{"compound": "Mg2SeS", "space_group": "P-4m2", "system": "-3% uniaxial strain along [100], other dimensions held", "method": "DFT (PBEsol)", "E_strain [meV atom⁻¹]": 5.792, "applied uniaxial stress (σ > 0 for tension) [GPa]": -2.558}
{"compound": "Cr2GaN", "space_group": "R3m", "system": "spins alternating (11-20) planes", "method": "HSE06 hybrid DFT", "net magnetic moment μ [μB per atom]": 0.00}
{"compound": "monoclinic Sc₄STe₅", "space_group": "C2/m, monoclinic", "method": "MACE-MPA-0 (machine-learned potential)", "ΔEf [eV/atom]": -1.28}
{"compound": "orthorhombic CS₂", "space_group": "Cmce, orthorhombic", "system": "external pressure of 1.5 GPa", "method": "HSE06+D3(BJ)", "calculated Eg^dir [eV]": 3.468}
{"compound": "monoclinic VAg", "space_group": "P2₁/m, monoclinic", "method": "mBEEF", "remark": "doubtful: it includes the strain energy of another functional's geometry", "ΔEf [eV/atom]": 0.20}
{"compound": "MgV2P2O10", "space_group": "C2/m", "system": "+2% uniaxial strain along [010], other dimensions held", "method": "r2SCAN meta-GGA", "calculated band gap [eV]": 1.39}
{"compound": "orthorhombic RhSn₂", "space_group": "Cmce, orthorhombic", "system": "under uniaxial strain of +1% in the [100] direction", "method": "r2SCAN meta-GGA", "a [angstrom]": 12.43, "unit cell dimension b [angstrom]": 6.313, "c lattice constant [angstrom]": 6.301, "mass density [g/cm3]": 9.143, "average nearest-neighbour interatomic distance [angstrom]": 2.764, "minimum first-shell distance around Rh [angstrom]": 2.759, "experiment": "unstrained RhSn2 (CoGe2 type): density 9.39 g/cm³ (low-temperature form)"}
{"compound": "tetragonal Fe₇Pb", "space_group": "I4/mmm, tetragonal", "method": "HSE06 hybrid DFT", "remark": "doubtful: it relaxed to a cell whose proportions differ from the given one's by over 8%", "ΔEf [eV/atom]": 0.13}
{"compound": "triclinic Ta₄Nb₇", "space_group": "P1̄, triclinic", "system": "-1% equibiaxial strain in (001)", "method": "r2SCAN meta-GGA", "mean atomic volume [Å3/atom]": 17.9}
{"compound": "tetragonal Rb₂CoF₄", "space_group": "I4/mmm, tetragonal", "system": "under uniaxial strain of -1% in the [110] direction", "method": "DFT (PBEsol)", "D(E) averaged from about 0.2 eV below to about 0.2 eV above EF [states/eV per atom]": 0.743, "DOS spin polarization near EF [%]": -100, "largest single-site spin moment (m_max) [Bohr magnetons]": 2.671, "E_strain [meV atom⁻¹]": 0.429, "applied uniaxial stress (σ > 0 for tension) [GPa]": -0.684}
{"compound": "trigonal Fe₇Ni₂", "space_group": "P3̄1m, trigonal", "method": "HSE06 hybrid DFT", "calculated band gap [eV]": 0.00}
{"compound": "VPO5", "space_group": "P42/mbc", "system": "-1% uniaxial strain along [001]", "method": "WC", "remark": "doubtful", "direction-averaged hole mass mh (harmonic mean) [mₑ]": 5.518}
{"compound": "rhombohedral Sb₃Te₄", "space_group": "R3̄m, rhombohedral", "method": "HSE12", "D(E) averaged from about 0.2 eV below to about 0.2 eV above EF [states/eV per atom]": 0.376}
{"compound": "CaF2-type NiSi₂", "method": "WC", "D(E) averaged from about 0.2 eV below to about 0.2 eV above EF [states/eV per atom]": 0.296, "mean carrier speed at the Fermi energy [10⁵ m/s]": 6.771}
{"compound": "orthorhombic Lu₂NiO₄", "space_group": "Fmmm, orthorhombic", "method": "r2SCAN+rVV10", "remark": "doubtful: it includes the strain energy of another functional's geometry", "ΔEf [eV/atom]": -2.88}
{"compound": "hexagonal Zr₃PdNiCuAl₃", "space_group": "P6̄, hexagonal", "system": "+1.5% equibiaxial strain in (112̄0)", "method": "WC", "calculated band gap [eV]": 0.00}
{"compound": "rhombohedral Ca₂Co₃Au", "space_group": "R3̄m, rhombohedral", "method": "MACE-MPA-0 (machine-learned potential)", "remark": "without LO-TO splitting", "top zone-centre optical mode [cm^-1]": 195}
{"compound": "orthorhombic Sc₂VAsO₈", "space_group": "Amm2, orthorhombic", "method": "DFT (PBEsol)", "electron band mass [mₑ]": 1.84}
{"compound": "monoclinic ZrTi₃Co₂Ni₂Ge₄", "space_group": "Pm, monoclinic", "system": "external pressure of 4.5 GPa", "method": "SOGGA11", "D(E) averaged from about 0.4 eV below to about 0.4 eV above EF [states/eV per atom]": 0.738}
{"compound": "thortveitite-type Mg2As2O7", "space_group": "C2/m", "method": "HSE06 hybrid DFT", "calculated Eg^dir [eV]": 5.394, "direction-averaged hole mass mh (harmonic mean) [mₑ]": 1.318, "50th-percentile optical transition energy [eV]": 12.60}
{"compound": "tetragonal Pt₃Ge", "space_group": "I4/mcm, tetragonal", "method": "MACE-MPA-0 (machine-learned potential)", "mean atomic volume [Å3/atom]": 15.5}
{"compound": "δ-SnAu", "space_group": "P6₃/mmc, hexagonal", "method": "r2SCAN meta-GGA", "Debye temperature derived from elastic moduli [K]": 167.8}
{"compound": "orthorhombic Sr₂PtO₄", "space_group": "Cmmm, orthorhombic", "method": "DFT (PBEsol)", "bulk modulus K [GPa]": 98}
{"compound": "rhombohedral In₂Al₃AsP₄", "space_group": "R3m, rhombohedral", "system": "-0.8% equibiaxial strain in (0001)", "method": "MACE-MPA-0 (machine-learned potential)", "E_strain [meV atom⁻¹]": 1.561, "average of the two in-plane principal stresses (tension taken as positive) [GPa]": -1.348}